Simulation summary

Sr₃Ga₂Ge₃ [Cmcm, no. 63] by HSE06 hybrid DFT -> calculated band gap 0.00 eV
LaYCrN₄ [P2₁/m, no. 11] by r2SCAN+SOC -> valence spin splitting 0.00 meV, valence spin splitting coefficient α 0.00 eV Å, conduction spin splitting 0.00 meV, conduction spin splitting coefficient α 0.00 eV Å
FrK₂Br₃ [P3̄m1, no. 164] by HSE06 hybrid DFT -> calculated band gap 5.22 eV
Ca₃Pd₆In₂ [Im3̄m, no. 229] by r2SCAN meta-GGA -> states at the Fermi level per eV per atom of its element (Ca 3d) 0.30, states at the Fermi level per eV per atom of its element (Pd 4d) 0.15, states at the Fermi level per eV per atom of its element (In 5s) 0.071, states at the Fermi level per eV per atom of its element (In 5p) 0.47
LiCuHfSeS₂ [Cmcm, no. 63] by r2SCAN meta-GGA -> r2SCAN gap without the coupling 0.57 eV
Zn₃TeO₆ [C2/c, no. 15] by HSE06 hybrid DFT -> calculated least direct gap 3.52 eV, calculated band gap with spin-orbit coupling 3.24 eV, calculated least direct gap with spin-orbit coupling 3.52 eV
Cs₂I₃O₈(IO₃) [P6₃, no. 173] by r2SCAN shifted to the HSE06 gap -> onset of direct absorption at 1 per μm 4.27 eV, calculated onset above band gap 0.05 eV, onset of direct absorption at 10 per μm 4.78 eV, direct absorption at 589 nm 0.00 per μm, efficiency of an ideal solar cell 0.5 μm thick by direct absorption 0.0 %
La₂AgGaTe₅ [Cmc2₁, no. 36] by r2SCAN+rVV10 -> gap slope with pressure -45.9 meV/GPa, calculated gap slope with log volume 2.18 eV, calculated least direct gap slope with log volume 1.42 eV, hydrostatic bulk modulus 47.5 GPa
Y₃ZrP₄ [Cmmm, no. 65] by r2SCAN meta-GGA -> mean Bader basin volume (Y) 14.7 Å³, mean Bader basin volume (Zr) 14.3 Å³, mean Bader basin volume (P) 28.5 Å³
Mg₂IrPd [P4/mmm, no. 123] by r2SCAN meta-GGA -> elastic constant (C11) 191 GPa, elastic constant (C12) 99.3 GPa, elastic constant (C13) 97.3 GPa, elastic constant (C33) 186 GPa, elastic constant (C44) 78.1 GPa, elastic constant (C66) 85.7 GPa
Hf₂CoNi₉ [P4/mmm, no. 123] by r2SCAN meta-GGA -> magnetisation 0.36 T, spin polarisation at Fermi level -85 %
NaAcP2S6 [P-1] by HSE06 hybrid DFT -> calculated least direct gap 3.90 eV, calculated band gap with spin-orbit coupling 3.90 eV, calculated least direct gap with spin-orbit coupling 3.90 eV
Na2FeSe2 [Ibam] by r2SCAN meta-GGA -> net magnetic moment 0.00 μB per atom
KCuUSe₃ [Cmcm, no. 63] by r2SCAN+rVV10 -> site moments (Cu) -0.05 μB, site moments (U) 2.01 μB
Ag3Zn4 [Immm] by r2SCAN meta-GGA -> elastic constant (C44) 64.4 GPa, elastic constant (C55) 45.0 GPa, elastic constant (C66) 62.1 GPa
Mg2TiO2(BO3) [Pbam] by r2SCAN+U -> mean Bader charge (Mg) 1.76 e, mean Bader charge (Ti) 2.03 e, mean Bader charge (B) 2.41 e, mean Bader charge (O) -1.59 e
TmSCl [Pmmn] by r2SCAN+rVV10 -> electrons per atom (filled shells, Tm 5d) 1.7, electrons per atom (filled shells, S 3p) 4.7, band centre from the valence band top (filled shells, S 3p) -1.50 eV, electrons per atom (filled shells, Cl 3p) 5.4, band centre from the valence band top (filled shells, Cl 3p) -2.55 eV
DyRh2B2C [I4/mmm] by r2SCAN meta-GGA (remark: metallic, and in good metals electrons carry most of the heat) -> bulk over shear modulus 3.97, longitudinal sound speed 5.63 km/s, transverse sound speed 2.45 km/s, mean sound speed 2.76 km/s, Debye temperature 357 K, minimum lattice thermal conductivity 1.1 W/(m K)
Ca4RhAg [C2/c] by r2SCAN meta-GGA (remark: metallic, and in good metals electrons carry most of the heat) -> bulk over shear modulus 2.50, longitudinal sound speed 3.64 km/s, transverse sound speed 1.86 km/s, mean sound speed 2.08 km/s, Debye temperature 201 K, minimum lattice thermal conductivity 0.43 W/(m K)
SrCu₂Zn₁₀ [Fmmm, no. 69] by r2SCAN meta-GGA -> permittivity at 633 nm (ε1) -17, permittivity at 633 nm (ε2) 25
HgHfSe₂ [R3m, no. 160] by HSE06 hybrid DFT -> calculated band gap 0.77 eV
Cd₂MnPuO₆ [R3̄, no. 148] by HSE06 hybrid DFT -> calculated band gap 2.43 eV
V₃N₂ [R3̄c, no. 167] by r2SCAN meta-GGA -> states at the Fermi level per eV per atom of its element (V 3d) 1.08, states at the Fermi level per eV per atom of its element (N 2p) 0.079
FeCl₂F [Pnna, no. 52] by r2SCAN+U -> mean Bader basin volume (Fe) 8.8 Å³, mean Bader basin volume (Cl) 26.9 Å³, mean Bader basin volume (F) 15.4 Å³
Ag₂ZnBr₄ [I4̄2m, no. 121] by r2SCAN+rVV10 -> bulk over shear modulus 6.07, longitudinal sound speed 2.04 km/s, transverse sound speed 0.75 km/s, mean sound speed 0.85 km/s, Debye temperature 82 K, minimum lattice thermal conductivity 0.21 W/(m K)
Pd₅Te₆ [C2/m, no. 12] by r2SCAN meta-GGA -> unscreened plasma energy of free electrons 4.31 eV, least unscreened plasma energy over polarisations 4.12 eV, plasmonic quality −ε1/ε2 at 633 nm 1.7, sunlight absorbed by an opaque piece 24 %, daylight through a 10 nm film 40 %, mean interband ε2 from 800 to 2500 nm 56
Y₁₂Co₅Al [Immm, no. 71] by r2SCAN meta-GGA -> volume 24.7 Å³ per atom
BaAuAl₂Sn [I4mm, no. 107] by r2SCAN meta-GGA -> resistivity times mean free path along worst axis 45.1 ×10⁻¹⁶ Ω m²
K2Th(BO3)2 [R-3m] by r2SCAN meta-GGA -> mean Bader basin volume (K) 19.1 Å³, mean Bader basin volume (Th) 18.3 Å³, mean Bader basin volume (B) 1.7 Å³, mean Bader basin volume (O) 17.0 Å³
C₁₆H₁₄N₂O₂S [P1̄, no. 2] by r2SCAN+rVV10 shifted to the HSE06 gap -> refractive index at 589 nm (at 23° from a) 1.71, refractive index at 589 nm (at 28° from c) 1.89, refractive index at 589 nm (at 51° from b) 2.07
CaNiPtGe₂ [I4̄m2, no. 119] by r2SCAN meta-GGA -> states at the Fermi level 0.57 per eV per atom
Hf₄InC₂Te [P6̄m2, no. 187] by r2SCAN meta-GGA -> field gradient Vzz (Te) 16.6 ×10²¹ V/m², field gradient's asymmetry (Te) 0.00